Simulation summary

Crystal	Symmetry	System	Method	Remark	Result
NbMo	No. 65	(100)-oriented surface, 12.9 Å film	GGA-PBEsol	doubtful	density of states within about 0.2 eV of the Fermi level 1.004 states/eV per atom
TaRu₂Al	No. 123	(110)-oriented surface, 4.4 Å film	DFT-LDA	-	density of states within about 0.2 eV of the Fermi level 0.927 states/eV per atom
CrS₂	No. 122	-	DFT-LDA	-	density of states within about 0.2 eV of the Fermi level 0.711 states/eV per atom; spin polarisation near the Fermi level 11.21 %; largest spin moment on one atom 1.610 μB
CoMn	R-3m	(10-10) surface, 4.2 Å film	GGA-PBEsol	doubtful	density of states within about 0.2 eV of the Fermi level 1.843 states/eV per atom
PtCu₂	No. 139	(001)-oriented surface, 9.8 Å film	GGA-PBEsol	-	density of states within about 0.2 eV of the Fermi level 0.412 states/eV per atom
B2 CoTi	Pm-3m	(110) surface, 8.4 Å film	GGA-PBE	doubtful	density of states within about 0.2 eV of the Fermi level 0.836 states/eV per atom; spin polarisation near the Fermi level 18.64 %
PbSiGe₂	No. 156	(112̄0)-oriented surface, 4.2 Å film	GGA-PBE	doubtful	density of states within about 0.2 eV of the Fermi level 0.297 states/eV per atom
gupeiite (Fe₃Si)	-	(110)-oriented surface, 7.9 Å film	GGA-PBE	-	density of states within about 0.2 eV of the Fermi level 0.929 states/eV per atom; spin polarisation near the Fermi level -33.95 %; largest spin moment on one atom 2.610 μB
NbSSe	P-3m1	sheet, 1 layer	PBE+D3(BJ)	-	density of states within about 0.2 eV of the Fermi level 0.906 states/eV per atom
ordered PtGe₀.₅Si₀.₅	No. 26	(010)-oriented surface, 17.9 Å film	GGA-PBE	-	density of states within about 0.2 eV of the Fermi level 0.367 states/eV per atom
Hf₂TiSe₆	No. 148	-	DFT-LDA	doubtful	density of states within about 0.2 eV of the Fermi level 0.174 states/eV per atom
C40 TaSi₂	No. 181	-	r2SCAN meta-GGA	-	density of states within about 0.2 eV of the Fermi level 0.341 states/eV per atom